1. the aqueous equilibrium [Y(HSO4)(H2O)8]²⁺ ⇌ [Y(SO4)(H2O)7]⁺ + H2O + H⁺, ligand, in any protonation state: sulfate: ωB97M-V/SMD//B3LYP-D4 with 12 explicit outer waters (remark: this method missed its lab check; the method's mean absolute error on like measurements is 1.6 log units) acidity constant pK_a at 25 °C -3.7, Δ_rG° at 25 °C -21.0 kJ mol⁻¹
2. reaction [Sr(C2H3O2)(H2O)8]⁺ ⇌ [Sr(C2H3O2)(OH)(H2O)6] + H2O + H⁺ in aqueous solution, ligand, in any protonation state: acetate: PBE0-D3(BJ)/SMD//B3LYP-D4 with no outer waters and a literature proton hydration energy (remark: the same calculation in ωB97M-V/SMD missed its lab check; the method's mean absolute error on like measurements is 4.1 log units) acidity constant pK_a at 25 °C 16.6
3. acid dissociation [Cr(C6H4O2)(H2O)4]⁺ ⇌ [Cr(C6H4O2)(OH)(H2O)3] + H⁺ in water, ligand, in any protonation state: catecholate: PBE0-D3(BJ)/SMD//B3LYP-D4 with 12 explicit outer waters (remark: the same calculation in ωB97M-V/SMD missed its lab check; the method's mean absolute error on like measurements is 2.2 log units) acidity constant pK_a at 25 °C 5.6
4. reaction [Ru(C2HO4)(H2O)5]⁺ ⇌ [Ru(C2O4)(H2O)4] + H2O + H⁺ in aqueous solution, ligand, in any protonation state: oxalate: LC-ωPBE-D3(BJ)/SMD//B3LYP-D4 with no outer waters and a literature proton hydration energy (remark: the same calculation in ωB97M-V/SMD missed its lab check; the method's mean absolute error on like measurements is 4.1 log units) acidity constant pK_a at 25 °C -0.8
5. dissociation of [Cd(C5H7O2)(H2O)5]⁺ into [Cd(C5H7O2)(OH)(H2O)2], 2 H2O and H⁺ in aqueous solution, ligand, in any protonation state: acetylacetonate: PBE0-D3(BJ)/SMD//B3LYP-D4 with no outer waters and a literature proton hydration energy (remark: the same calculation in ωB97M-V/SMD missed its lab check; the method's mean absolute error on like measurements is 4.1 log units) acidity constant pK_a at 25 °C 8.2
6. the aqueous equilibrium [Ag(C3H2O4)(H2O)2]⁻ ⇌ [Ag(C3H2O4)(OH)]²⁻ + H2O + H⁺, ligand, in any protonation state: malonate: ωB97M-V/C-PCM//B3LYP-D4 with no outer waters and a literature proton hydration energy (remark: the same calculation in ωB97M-V/SMD missed its lab check) acidity constant pK_a at 25 °C 13.8
7. dissociation of [Ce(C2O4)(H2O)7]⁺ into [Ce(C2O4)(OH)(H2O)4], 2 H2O and H⁺ in aqueous solution, ligand, in any protonation state: oxalate: ωB97M-V/SMD//B3LYP-D4 with 12 explicit outer waters (remark: this method missed its lab check; the method's mean absolute error on like measurements is 1.6 log units) acidity constant pK_a at 25 °C 9.9, Δ_rG° at 25 °C 56.8 kJ mol⁻¹
8. the aqueous equilibrium [WO2(C2H3O2)(OH)(H2O)2] ⇌ [WO2(C2H3O2)(OH)2(H2O)]⁻ + H⁺, ligand, in any protonation state: acetate: r2SCAN-D4/SMD//B3LYP-D4 with no outer waters and a literature proton hydration energy (remark: the same calculation in ωB97M-V/SMD missed its lab check; the method's mean absolute error on like measurements is 4.0 log units) acidity constant pK_a at 25 °C 0.4
9. acid ionization [Pd(SO4)(H2O)3](aq) ⇌ H⁺(aq) + [Pd(SO4)(OH)(H2O)2]⁻(aq), ligand, in any protonation state: sulfate: PBE0-D3(BJ)/SMD//B3LYP-D4 with 12 explicit outer waters (remark: the same calculation in ωB97M-V/SMD missed its lab check; the method's mean absolute error on like measurements is 2.2 log units) acidity constant pK_a at 25 °C 7.4
10. acid dissociation [Au(C2H9N2)(OH)]⁺ ⇌ [Au(C2H8N2)(OH)] + H⁺ in water, ligand, in any protonation state: ethylenediamine: ωB97M-V/SMD//B3LYP-D4 with 12 explicit outer waters plus a DLPNO-CCSD(T) correction found without them (remark: the same calculation in ωB97M-V/SMD missed its lab check; the method's mean absolute error on like measurements is 1.9 log units) acidity constant pK_a at 25 °C 10.4
11. proton dissociation step [Ga(C2H3N3)2(H2O)4]^3+ <=> [Ga(C2H3N3)2(OH)(H2O)3]^2+ + H^+ in water, ligand, in any protonation state: 1,2,4-triazole: ωB97M-V/SMD//B3LYP-D4 with 12 explicit outer waters (remark: this method missed its lab check; the method's mean absolute error on like measurements is 1.6 log units; a structure keeps a stray imaginary mode) acidity constant pK_a at 25 °C 0.0, Δ_rG° at 25 °C 0.3 kJ mol⁻¹
12. deprotonation of [Hf(HPO4)(H2PO4)(OH)(H2O)3] in water to give [Hf(HPO4)2(OH)(H2O)2]⁻, H2O and H⁺, ligand, in any protonation state: phosphate: ωB97M-V/C-PCM//B3LYP-D4 with no outer waters and a literature proton hydration energy (remark: the same calculation in ωB97M-V/SMD missed its lab check) acidity constant pK_a at 25 °C -0.1
13. the aqueous equilibrium [Ba(H3SiO4)(H2O)8]⁺ ⇌ [Ba(H2SiO4)(H2O)8] + H⁺, ligand, in any protonation state: silicate: ωB97M-V/SMD//B3LYP-D4 with 12 explicit outer waters (remark: this method missed its lab check; the method's mean absolute error on like measurements is 1.6 log units) acidity constant pK_a at 25 °C 8.9, Δ_rG° at 25 °C 51.0 kJ mol⁻¹
14. reaction [Cd(C4H5O6)(H2O)6]⁺ ⇌ [Cd(C4H4O6)(H2O)5] + H2O + H⁺ in aqueous solution, ligand, in any protonation state: L-tartrate: LC-ωPBE-D3(BJ)/SMD//B3LYP-D4 with no outer waters and a literature proton hydration energy (remark: the same calculation in ωB97M-V/SMD missed its lab check; the method's mean absolute error on like measurements is 4.1 log units) acidity constant pK_a at 25 °C 0.4
15. deprotonation of [TeCl(OH)3(H2O)2] in water to give [TeOCl(OH)2(H2O)]⁻, H2O and H⁺: ωB97M-V/C-PCM//B3LYP-D4 with no outer waters and a literature proton hydration energy (remark: the same calculation in ωB97M-V/SMD missed its lab check) acidity constant pK_a at 25 °C 4.8
16. the aqueous equilibrium [GeCl(H2O)2]⁺ + H2O ⇌ [GeCl(OH)(H2O)2] + H⁺: r2SCAN-D4/SMD//B3LYP-D4 with no outer waters and a literature proton hydration energy (remark: the same calculation in ωB97M-V/SMD missed its lab check; the method's mean absolute error on like measurements is 4.0 log units) acidity constant pK_a at 25 °C -3.5
17. aqueous protolytic equilibrium [Co(NO3)(H2O)5]²⁺ ⇄ [Co(NO3)(OH)(H2O)4]⁺ + H⁺, ligand, in any protonation state: nitrate: ωB97M-V/SMD//B3LYP-D4 with 12 explicit outer waters (remark: this method missed its lab check; the method's mean absolute error on like measurements is 1.6 log units) acidity constant pK_a at 25 °C 4.6, Δ_rG° at 25 °C 26.3 kJ mol⁻¹
18. acid ionization [Hf(C2H3O2)2(OH)2(H2O)2](aq) ⇌ H⁺(aq) + [Hf(C2H3O2)2(OH)3(H2O)]⁻(aq), ligand, in any protonation state: acetate: ωB97M-V/C-PCM//B3LYP-D4 with no outer waters and a literature proton hydration energy (remark: the same calculation in ωB97M-V/SMD missed its lab check) acidity constant pK_a at 25 °C 4.5
19. the aqueous equilibrium [Co(CH2N5)(H2O)5]²⁺ ⇌ [Co(CH2N5)(OH)(H2O)4]⁺ + H⁺, ligand, in any protonation state: 5-aminotetrazolate: PBE0-D3(BJ)/SMD//B3LYP-D4 with 12 explicit outer waters (remark: the same calculation in ωB97M-V/SMD missed its lab check; the method's mean absolute error on like measurements is 2.2 log units; a ligand is largely a radical, so the oxidation state is only formal) acidity constant pK_a at 25 °C 8.4
20. acid dissociation [Sr(C2HO4)(H2O)6]⁺ ⇌ [Sr(C2O4)(H2O)6] + H⁺ in water, ligand, in any protonation state: oxalate: r2SCAN-D4/SMD//B3LYP-D4 with 12 explicit outer waters (remark: the same calculation in ωB97M-V/SMD missed its lab check; the method's mean absolute error on like measurements is 2.6 log units) acidity constant pK_a at 25 °C 1.0